Simulation summary

1. V_O–N complex near the a-Al2O3/bixbyite In2O3(001) interface, 7.3 Å from interface 1, on the bixbyite In2O3 side: DFT-r2SCAN (remark: one site in one model; not checked against measurements) reaction energy ΔE for passivation with a reservoir of N2 molecules and the Fermi level in the middle of the bixbyite In2O3 band gap (exothermic if ΔE < 0) 2.94 eV, passivation reaction energy (negative if exothermic) from NH3, releasing 3/2 H2 (Fermi level at mid-gap of bixbyite In2O3) 3.93 eV
2. near-interfacial V_O defect with one N atom added, a-Al2O3 on a-InGa3Zn2O8, at a depth of 1.2 Å in amorphous Al2O3 from interface 1: DFT-r2SCAN (remark: one site in one model; a nearby site is lower; a lower state of another sort isn't counted; includes a wider rearrangement of the stack; a lower structure may be missing; not checked against measurements) ΔE_pass relative to N2 molecules, E_F at mid-gap of a-InGa3Zn2O8 (negative = exothermic) 2.12 eV, passivation energy relative to NH3 less 3/2 H2, E_F at midgap of amorphous InGa3Zn2O8 (negative if exothermic) 3.11 eV
3. O vacancy with added N near the interface of orthorhombic Hf0.5Zr0.5O2(100) on amorphous SiO2, 0.3 Å beyond interface 1, inside orthorhombic Hf0.5Zr0.5O2: HISS (remark: one site in one model; not checked against measurements) passivation reaction energy (negative if exothermic) exchanging atoms with N2 molecules (Fermi level at mid-gap of orthorhombic Hf0.5Zr0.5O2) 1.70 eV, passivation reaction energy (negative if exothermic) from NH3, releasing 3/2 H2 (Fermi level at mid-gap of orthorhombic Hf0.5Zr0.5O2) 2.92 eV
4. near-interfacial V_O defect with one N atom added, a-HfO2 on a-InGaZn4O7, at a depth of 0.6 Å in amorphous InGaZn4O7 from interface 1: DFT-HSE06 (remark: one site in one model; a nearby site is lower; a lower state of another sort isn't counted; includes a wider rearrangement of the stack; a lower structure may be missing; its depth differs with its charge; not checked against measurements) ΔE_pass relative to N2 molecules, E_F at mid-gap of a-InGaZn4O7 (negative = exothermic) 2.69 eV, passivation energy relative to NH3 less 3/2 H2, E_F at midgap of amorphous InGaZn4O7 (negative if exothermic) 3.80 eV
5. near-interfacial V_O defect with one N atom added, a-Al2O3 on a-InGaZnO4, at a depth of 1.5 Å in amorphous InGaZnO4 from interface 1: DFT-r2SCAN (remark: one site in one model; a nearby site is lower; a lower state of another sort isn't counted; a lower structure may be missing; not checked against measurements) ΔE_pass relative to N2 molecules, E_F at mid-gap of a-InGaZnO4 (negative = exothermic) 2.18 eV, passivation energy relative to NH3 less 3/2 H2, E_F at midgap of amorphous InGaZnO4 (negative if exothermic) 3.17 eV
6. O vacancy with added N near the interface of monoclinic HfO2(001) on amorphous SiO2, d = 0.2 Å from interface 1 into m-HfO2: DFT-r2SCAN (remark: one site in one model; the defect moves or rebonds away from this site; not checked against measurements) passivation reaction energy (negative if exothermic) exchanging atoms with N2 molecules (Fermi level at mid-gap of monoclinic HfO2) 0.53 eV, passivation reaction energy (negative if exothermic) from NH3, releasing 3/2 H2 (Fermi level at mid-gap of monoclinic HfO2) 1.52 eV
7. an O vacancy with added N near the interface of amorphous HfO2 on amorphous InGa3Zn2O8, 5.8 Å into the amorphous HfO2 from interface 1: DFT-r2SCAN (remark: one site in one model; a lower structure may be missing; includes a wider rearrangement of the stack; not checked against measurements) ΔE_pass relative to N2 molecules, E_F at mid-gap of a-InGa3Zn2O8 (negative = exothermic) 1.70 eV, passivation energy relative to NH3 less 3/2 H2, E_F at midgap of amorphous InGa3Zn2O8 (negative if exothermic) 2.69 eV
8. an O vacancy with added N near the interface of amorphous HfO2 on amorphous In3GaZn2O8, 0.1 Å into the amorphous HfO2 from interface 1: DFT-HSE06 (remark: one site in one model; a lower structure may be missing; includes a wider rearrangement of the stack; not checked against measurements) ΔE_pass relative to N2 molecules, E_F at mid-gap of a-In3GaZn2O8 (negative = exothermic) 2.19 eV, passivation energy relative to NH3 less 3/2 H2, E_F at midgap of amorphous In3GaZn2O8 (negative if exothermic) 3.30 eV